SiCl₄/fluorinated m-ZrO₂(1̄11) (18.0 F nm⁻²), molecular adsorption, coverage 0.75 nm⁻² by HSE06-D3//r²SCAN+rVV10 (remark: not checked against measurements; the surface is metastable, as it has a lower form) -> adsorbate binding energy Eb (more negative = stronger binding) -0.59 eV
reaction Cu(dmap)2* → Cu(CH3N(CH3)CH2CH(CH2)O)(dmap)* + H* on Al-terminated θ-CuAl2(001) precovered with 15.9 Al per nm², 1.83 nm² cell, dmap: 1-dimethylamino-2-propoxide by harmonic transition-state theory on rev-vdW-DF2 (remark: this method missed its lab check on clean surfaces' barriers; the surface itself rearranges; only an estimate, as no saddle converged; may be too fast, as any rise to the separated fragments isn't counted) -> log10 of the reactive sticking coefficient at 300 °C 0.0
Si(100)-(2×1) with every dimer capped by one OH and one H, the OH groups aligned on one side of the row, Ta atom (bonded to 5 Cl, and to O of the surface) of intact adsorbed TaCl5, coverage 0.85 × 10¹⁴ cm⁻² by r²SCAN+rVV10 -> shortest Ta–Cl bond 2.27 Å, maximum bond distance r_max(Ta–Cl) 2.38 Å, length of the Ta-O bond to the substrate 2.16 Å, height above the topmost non-hydrogen atom of the adsorbate-free surface 1.8 Å
the gas-phase dissociation GeBr2I⁻ → GeBrI⁻ + Br by ωB97M-V//ωB97X-D3(BJ) (remark: not checked against measurements) -> 0 K dissociation energy 3.56 eV